{"formula": "intermetallic ZrCo2Ni4", "case": "film with its surfaces parallel to the (101) planes, about 11 Å thick (on the ordered crystal's own axes), with Au for the outermost Ni", "xc": "r2SCAN", "remark": "doubtful: the cell isn't fully relaxed", "magnetic moment [μB/atom]": 0.6}
{"formula": "intermetallic Co2Ag2Cu", "sg": "R3m", "case": "(11-20) facet, 6.6 Å film", "xc": "r2SCAN", "surface energy [J/m2]": 1.2}
{"formula": "La2PtPd", "case": "(11-20) film, about 8 Å thick ({110} on the underlying cubic axes), with Gd for the outermost La", "xc": "HSE06", "remark": "doubtful: this k-mesh is coarse for a metal", "work function [eV]": 3.5}
{"formula": "Ba2IrAgN (barium iridium silver nitride)", "sg": "P4/mmm", "case": "neutral barium-site vacancy (V_Ba), 30-atom cell", "xc": "MVS", "density of states within about 0.4 eV of the Fermi level [states/eV per atom]": 0.386}
{"formula": "RhTeCl", "case": "neutral chlorine-on-tellurium antisite defect (Cl_Te) in a sheet, 36-atom cell, from the pure elements", "xc": "r2SCAN", "formation energy [eV]": 0.9}
{"formula": "intermetallic Mn2CoSn", "sg": "F-43m", "case": "chromium incorporated on the manganese sublattice (Cr_Mn) (next to 4 Mn and 4 Sn), 1 in 16", "xc": "MACE-MPA-0 (machine-learned potential)", "substitution energy [eV]": 0.1}
{"formula": "Hf2Nb2CN2", "sg": "Imm2", "case": "(010) facet, 6.7 Å film", "xc": "r2SCAN", "surface energy [J/m2]": 1.8}
{"formula": "Zr3Pd4P4 (zirconium palladium phosphide)", "sg": "Immm", "case": "neutral palladium-on-zirconium antisite defect (Pd_Zr) (14-fold site), 33-atom cell, from the pure elements", "xc": "r2SCAN", "formation energy [eV]": 2.9}